Computed values

wurtzite aluminum nitride, W dopant on an Al site, Q = +2, S = 1/2, point group ~Cs
functional: HSE
combined contribution of all aluminum atoms to the net spin magnetisation: 0.08 electrons
combined contribution of all nitrogen atoms to the net spin magnetisation: 0.21 electrons
combined contribution of all tungsten atoms to the net spin magnetisation: 0.71 electrons

α-alumina (R-3c), Ge dopant on an Al site adjacent to a F dopant on an O site, q = +1, S = 1/2, approximately C1 symmetry
functional: DD-PBE0 on HSE06 geometries
remark: this charge is never the stable one
combined contribution of all aluminum atoms to the net spin magnetisation: 0.01 electrons
combined contribution of all fluorine atoms to the net spin magnetisation: 0.10 electrons
combined contribution of all germanium atoms to the net spin magnetisation: 0.45 electrons
combined contribution of all oxygen atoms to the net spin magnetisation: 0.45 electrons